BLYP run on tetragonal TaBa2O4 (I4/mmm, No. 139) finished: formation energy from the elements = -2.95 eV/atom
HSE06 run on monoclinic Zn2Mg2Se3Te (Cm, No. 8) finished: formation energy from the elements = -1.01 eV/atom